Simulation summary

Calculations on trigonal K2SnCl6 in P-3m1 with r²SCAN yield a mean electron mass of 0.63 electron masses.